HSE gives monoclinic BGa₂P₃ [No. 8] a calculated band gap of 1.53 eV. HSE gives Mn2CrCGe [I4/mcm] a calculated band gap of 0.00 eV.